{"compound": "CoSi2 film grown by thermal ALD from sequential CoCl2 and Si2H6 exposures, in that order, on Co/Si-terminated CoSi2(110)", "system": "doses: 10 Pa for 2 s then 100 Pa for 10 s, with 5 s purges", "method": "a mean-field microkinetic model on rev-vdW-DF2 (worse than guessing on published processes)", "remark": "this model missed its lab check; growth may be false or begin too cold, as the functionals may put it too far downhill; growth from the precursor alone may be false; some by-products' volatility is assumed; unlimited, CVD-like growth from an endless supply of gas; the amount may depend on the film's assumed reach", "net per-cycle Co growth at 300 °C [atoms/nm²]": 49, "net per-cycle Si growth at 300 °C [atoms/nm²]": 98, "net per-cycle Co growth at 400 °C [atoms/nm²]": 61, "net per-cycle Si growth at 400 °C [atoms/nm²]": 120}
{"compound": "dried amorphous SiO2, with strained, exposed Si and 1.4 free OH per nm²", "system": "reaction O-H* + WF6 → O-WF5* + HF (first ligand exchange), cell area 1.45 nm²", "method": "HSE06-D3(BJ)//r²SCAN+rVV10", "remark": "one patch of a glass that a learned potential made", "E_LUMO − E_vac of the slab after reaction, with any gaseous byproduct removed [eV]": -4.66}
{"compound": "α-AlF3(01-12) plus one AlF3 unit", "system": "reaction Al* + 3 F* + en(g) → AlF3(en)(g) (en = ethylenediamine) at the added Al atom (originally bonded to 5 F), 1.92 nm² supercell", "method": "ωB97M-V//r²SCAN+rVV10", "remark": "not checked against measurements", "overall reaction energy, normalized per atom removed [eV]": 1.22}
{"compound": "β-Si3N4(0001) with 6.0 NH2 and 6.0 NH per nm²", "system": "band of the scissor of NH2 bonded to Si (2 modes per cell) at the reacting site after the step N-H* + RuCp2 → N-Ru(C5H5)* + CpH, 1.5 nm² cell", "method": "r²SCAN+rVV10", "remark": "such values missed their lab check in r2SCAN+rVV10; the product may have lower forms", "mean harmonic wavenumber weighted by IR intensity [cm⁻¹]": 1506, "ω_harm (D in place of H) [cm⁻¹]": 1133}
{"compound": "amorphous InGaZnO4 generated with a cooling rate of 3 K/ps", "system": "interstitial H (charge +1)", "method": "r2SCAN", "remark": "not checked against measurements; a learned potential made the glass; without the cell's charged background, about 0.2 eV higher per unit of positive charge; with the core hole its sign may differ; some sites include a lasting rearrangement of the glass", "average over 33 defect sites of the mean initial-state O 1s core-level binding-energy shift of non-hydroxyl O atoms within 4 Å of the defect, relative to the same atoms without the defect [eV]": 0.07, "lowest of 33 per-site averages of the initial-state O 1s XPS binding energy shift for non-hydroxyl oxygen within 4 Å of the defect, with respect to the same atoms in its absence [eV]": -0.07, "initial-state O 1s BE shift (avg. over non-OH O within 4 Å of the defect vs. same atoms without it, max. of 33 sites) [eV]": 0.21}
{"compound": "Zn2SnO4 (P4122):Ti_Zn 6.25%, 1.5×10²¹ cm⁻³", "system": "ordered array of neutral impurities, 6 nearest-neighbor O, pure host's r2SCAN lattice, local symmetry 2, spin-orbit coupling neglected", "method": "r2SCAN", "remark": "not checked against measurements", "supercell magnetic moment per dopant atom [μB]": 1, "spin magnetic moment at the Ti site [μB]": 0.86, "magnetization on the sites adjacent to Ti [μB]": -0.03}
{"compound": "ZrSiO4", "space_group": "I41/amd", "system": "N-F pair (N_O–F_O), charge -1, spin 1/2, about Cs symmetry, nucleus: Zr with 7 O at 2.15 to 2.32 Å and 1 F at 2.26 Å, with the most spin", "method": "DD-PBE0 on HSE06 geometries", "remark": "hardly checked against measurements for such a metal; this charge is never the stable one; the orbital term is left out, and may be large; the isotropic part lacks core polarization", "⁹¹Zr anisotropic hyperfine coupling constant b (A∥ = a + 2b) [MHz]": 27.8}
{"compound": "the reaction Ta(CH3O)5(NH)* + H* → Ta(CH3O)4(NH)* + CH3OH* on N-terminated ε-TaN(10-11)", "method": "rev-vdW-DF2", "remark": "a much lower path may exist; further bonds break past the saddle", "r(Ta···O) of the scissile bond in the transition structure [Å]": 2.28, "d(O–H) at the transition state for the incipient bond [Å]": 1.24, "rigid-slab imaginary frequency at the first-order saddle point, given as a positive number [cm⁻¹]": 1056, "net atomic Bader charges summed over the adsorbate in the transition state [e]": -1.09, "E_ZPE(TS) − E_ZPE(IS) [eV]": -0.03}